{"compound": "diamond cubic Si", "space_group": "Fd-3m", "system": "B on Si's site next to interstitial Fe, charge 0, spin 3/2, about C3v symmetry, nucleus: Si with 1 B at 2.13 Å, 3 Si at 2.37 to 2.47 Å and 1 Fe at 2.56 Å, 2.56 Å from the atom with the most spin, mean of 3 alike", "method": "DFT-HSE06", "remark": "the isotropic part lacks core polarization", "principal ²⁹Si hyperfine value (smallest in size) [MHz]": -2.03, "principal ²⁹Si hyperfine value (middle in size) [MHz]": -2.22, "principal ²⁹Si hyperfine value (largest in size) [MHz]": -5.64}